Calculated properties

| crystal | space group | system | functional | remark | result |
|---|---|---|---|---|---|
| CF2 on unpassivated Ge(111) (2×2) with adatoms and rest atoms | - | molecular adsorption, coverage 0.60 nm⁻² | r2SCAN+rVV10 | at best metastable, as a reacted form is lower in r2SCAN+rVV10; a bond of the surface opens | net Bader charge on the adsorbate -0.77 e; vacuum level shift on adsorption 0.27 eV |
| CHOH adsorbed on Mo(110) precovered with 1.7 (CH3)3CN per nm² | - | 1.75 nm² cell | RPBE//rev-vdW-DF2 | the same calculation in rev-vdW-DF2 missed its lab check on clean surfaces | formation energy (against CH4(g), H2O(g) and H2(g)) 1.72 eV |
| gaseous AlH2(OSiH3) | - | name: dihydrido(siloxo)aluminium | binary-encounter-Bethe (BEB) theory on Hartree-Fock orbitals with an ωB97M-V threshold | this method missed its lab check | peak total electron-impact ionization cross section 8.92 Å² |
| reaction Ir(C2H4)2(acac)* → Ir(C2H4)(acac)* + C2H4* on Ir(111) precovered with 5.6 CO per nm² | - | 1.61 nm² cell, acac: acetylacetonate | harmonic transition-state theory on optB88-vdW//rev-vdW-DF2 | the same calculation in rev-vdW-DF2 missed its lab check on clean surfaces' barriers; may be too fast, as any rise to the separated fragments isn't counted | log10 of the forward rate constant in s⁻¹ (200 °C) 6.3; log10 of the forward rate constant in s⁻¹ (300 °C) 7.5; log10 of the forward rate constant in s⁻¹ (400 °C) 8.4; log10 of the reaction probability per collision from the gas (300 °C, if the layer doesn't block it) 0.0 |
| palladium interstitial in amorphous Ru80P20 | - | initially placed in the largest voids and relaxed, averaged over sites | RPBE on r2SCAN geometries | not checked against measurements; a learned potential made the glass | solution energy (against bulk Pd) 0.89 eV |
| a single Ti adatom at an A step (with a square microfacet) of Co(0001) | - | - | transition-state theory on r2SCAN+rVV10 with RPBE's prefactor | this method missed its lab check on barriers | rate per path of hopping along the step's foot (25 °C) 3e+10 s⁻¹; rate per path of hopping along the step's foot (100 °C) 7.1e+10 s⁻¹ |
| Al7ScN8 | Cm | Au replacing Sc (Au_Sc), ordered alloy | r2SCAN | - | Bader charge of the Au atom (defect charge +2) 0.80 e; Bader charge of the Au atom (defect charge +1) 0.66 e; Bader charge of the Au atom (defect charge 0) 0.50 e; Bader charge of the Au atom (defect charge -1) 0.27 e; Bader charge of the Au atom (defect charge -2) -0.01 e |
| α-cristobalite SiO2(101) with a single-silanol density of 4.9 nm⁻² | - | band of the Hf-O stretch of OH bonded to Hf (mixed with the bend of OH bonded to Hf; the 3rd highest in wavenumber of 3 such; 2 modes per cell) at the reacting site before the step Hf-O-H* + AlMe3 → Hf-O-AlMe2* + CH4 (earlier: HfCl4 binds at O-H and loses Cl as HCl, then H2O replaces the grafted group's Cl with OH, releasing HCl (three times)), cell area 1.6 nm² | r2SCAN+rVV10 | such values missed their lab check in r2SCAN+rVV10 | harmonic wavenumber of the band's lowest mode 536 cm-1; harmonic wavenumber of the band's highest mode 552 cm-1; harmonic wavenumber (as seen by a field normal to the surface) 538 cm-1; harmonic wavenumber (as seen by a field parallel to the surface) 546 cm-1 |
| substitutionally V-doped HfS2 (P-3m1, 11.1% of Hf sites, 1.7×10²¹ cm⁻³) | - | layered bulk crystal, periodic neutral dopants, pristine r2SCAN+rVV10 cell, no SOC | LAK on r2SCAN+rVV10 geometries | not checked against measurements; the valence band edge is ill-defined | computed mean energy of the second-lowest majority-spin impurity band in the gap (above the valence band edge) 0.82 eV; computed bottom of the second-lowest majority-spin impurity band in the gap (above the valence band edge) 0.73 eV; computed top of the second-lowest majority-spin impurity band in the gap (above the valence band edge) 0.85 eV; filling of the second-lowest majority-spin impurity band in the gap 0.0 %; share on V of the second-lowest majority-spin impurity band in the gap 81 %; share on V's neighbors of the second-lowest majority-spin impurity band in the gap 9 % |
| non-crystalline In-Ga oxide of metal composition In:Ga = 1:1 | - | Ga atom (bonded to 4 O at 1.84 to 1.94 Å), quenched, defect-free, sample ID 7 | r2SCAN | such values missed their lab check; a learned potential made the glass; the sign means little, as η is near 1 | quadrupole coupling C_Q of ⁷¹Ga 22.2 MHz; field-gradient asymmetry η 0.96 |
| homogeneous gas-phase protolytic reaction between MoBr4 and H2O2 producing Mo(OOH)Br3 and HBr | - | - | CCSD(T)//ωB97X-D3(BJ) | the same calculation in ωB97M-V missed its lab check on transition metals' reaction enthalpies | reaction enthalpy at 298 K 3.6 kJ/mol |
| gaseous ZnMe(CF3) | - | name: methyl(trifluoromethyl)zinc | binary-encounter-Bethe (BEB) theory on G0W0 levels//ωB97X-D3(BJ) | this method missed its lab check | peak total electron-impact ionization cross section 11.1 Å² |